r²SCAN+rVV10 run on Al(111) coating on BP(110) finished: spacing = 2.04 Å
r²SCAN+rVV10 run on CuPd(110) on ZnWO4(010) (wolframite structure) finished: spacing = 2.13 Å
r²SCAN+rVV10 run on Rh(001) coating on YAlO3(100) finished: spacing = 1.85 Å
r²SCAN+rVV10 run on Bi(0001) coating on SnO2(100) finished: spacing = 2.31 Å